Within DFT-r2SCAN, Co (P4132) is found to have a vibrational free energy F_vib at T = 50 K of 35 meV per atom, a vibrational free energy F_vib at T = 100 K of 32 meV per atom, a vibrational free energy F_vib at T = 200 K of 16 meV per atom, a vibrational free energy F_vib at T = 298 K of -10 meV per atom, a vibrational free energy F_vib at T = 600 K of -134 meV per atom and a vibrational free energy F_vib at T = 1000 K of -356 meV per atom.